formula  symmetry  functional  calculated excess of the least direct gap over the band gap by DD-RSH-CAM [eV]
hexagonal CsAs4O6I  P6/mmm  DD-RSH-CAM with spin-orbit coupling  0.64
demicheleite-(Br) (BiSBr)  Pnma  DD-RSH-CAM with spin-orbit coupling  0.07
monoclinic Bi(IO3)2Br  C2  DD-RSH-CAM with spin-orbit coupling  0.06
MgAl2Se4  R-3m  DD-RSH-CAM with spin-orbit coupling  0.00
trigonal calcium iodide  P-3m1  DD-RSH-CAM with spin-orbit coupling  0.56
tetragonal CaYOF3  P4/nmm  DD-RSH-CAM with spin-orbit coupling  0.16
rhombohedral potassium iodate  R3c  DD-RSH-CAM with spin-orbit coupling  0.00
AgInS2  Pna21  DD-RSH-CAM with spin-orbit coupling  0.00
monoclinic Bi2InS4Cl  C2/m  DD-RSH-CAM with spin-orbit coupling  0.07
cubic perovskite potassium magnesium chloride  -  DD-RSH-CAM  0.47
rhombohedral ordered Cd0.5Zn0.5Se0.5S0.5  R3m  DD-RSH-CAM with spin-orbit coupling  0.00
ZnAl2S4  Fd-3m  DD-RSH-CAM with spin-orbit coupling  0.00
2H-lead(II) iodide  -  DD-RSH-CAM with spin-orbit coupling  0.00
rhombohedral LiMgH3  R3c  DD-RSH-CAM  0.32
tetragonal LuOAt  P4/nmm  DD-RSH-CAM with spin-orbit coupling  0.13
Cs2CaI4  I4/mmm  DD-RSH-CAM with spin-orbit coupling  0.00
rhombohedral LiGeBr3  R-3  DD-RSH-CAM with spin-orbit coupling  0.00
tetragonal CsLiCdS2  I-4m2  DD-RSH-CAM with spin-orbit coupling  0.00
tetragonal strontium disulfide  I4/mcm  DD-RSH-CAM with spin-orbit coupling  0.66
Zn4S3  P-43m  DD-RSH-CAM with spin-orbit coupling  0.00
ilmenite-type NaMgCl3  -  DD-RSH-CAM  0.00
IrPTe  Pbca  DD-RSH-CAM with spin-orbit coupling  0.06
m-gallium telluride  -  DD-RSH-CAM with spin-orbit coupling  0.04
BaAl2Se4  Cccm  DD-RSH-CAM with spin-orbit coupling  0.21